First-principles data

r2SCAN+rVV10 gives platinum substituting for copper (Pt_Cu) in Cu₄YMg in F-43m, No. 216 (1/16 substitution) a N(E) within ~0.4 eV of EF of 0.455 states/eV per atom.
r2SCAN+D3(BJ) predicts that phosphorus substituting for arsenic (P_As) (4-fold site) in AlCa₃Na₃As₄ in P6₃mc, No. 186 (1/16 substitution) has a calculated maximum gap around the Fermi energy of 1.370 eV and a calculated energy of the lowest unoccupied state relative to the highest occupied state of 1.370 eV.
optB88-vdW gives a neutral lanthanum-site vacancy (V_La) in Ga₂InPtLa in P4/nmm, No. 129 (supercell of 30 atoms) a N(E) within ~0.4 eV of EF of 0.490 states/eV per atom.
r2SCAN+rVV10 predicts that TiTaMn in I4mm (remark: doubtful: it includes the strain energy of another functional's geometry) has a heat of formation of -0.08 eV atom⁻¹.
SG4 gives a (100) slab of SrLi₂AsH in Cmcm, No. 63 (6.3 Å thick film) an E_surf of 0.75 J/m².
DFT (r2SCAN) gives Hg substituting for Au in FrAuSe in Cmcm (25% Hg) a unit cell dimension a of 7.351 angstrom, a b of 8.796 angstrom, a unit cell dimension c of 7.374 angstrom, an average distance from the dopant site to its 2 nearest neighbors of 2.800 angstrom and a per-atom volume change ΔV/V0 of 2.648 %.
DFT (r2SCAN) gives URuGa in P-62m a N(E) within ~0.2 eV of EF of 1.023 states/eV per atom, an electron spin polarization in an energy window around EF of 16.25 % and a max. atomic spin moment ms of 1.873 μB.
mBEEF gives a neutral Au-on-Ni antisite in Ca2NiAuN in P4/mmm (30-atom cell, from the pure elements) (remark: doubtful: it includes the strain energy of another functional's geometry) an E_f of 0.77 eV.
DFT-PBEsol predicts that In₂ZnSe₂S₂ in Cmm2, No. 35 has a calculated density of 4.913 g cm⁻³, an average nearest-neighbor distance ⟨dNN⟩ of 2.415 angstrom, a unit cell dimension a of 7.878 angstrom, a b of 8.104 angstrom, a unit cell dimension c of 5.475 angstrom and an average distance from Se to its 3 nearest neighbors of 2.549 angstrom.
hybrid DFT (HSE06) gives the (110) surface of PtPdCu2 in Fm-3m (4.2 Å film) a N(E) within ~0.2 eV of EF of 0.509 states/eV per atom.
MS1 gives Hf substituting for Sc (8-fold site) in Sc5Si3 in P63/mcm (1 in 30) (remark: doubtful: it includes the strain energy of another functional's geometry) a substitution energy of 0.33 eV.
r2SCAN+rVV10 predicts that strontium substituting for lanthanum (Sr_La) in ZnFeLa₂O₆ in R-3, No. 148 (1/8 substitution) (remark: doubtful: it includes the strain energy of another functional's geometry) has a substitution energy of 2.14 eV.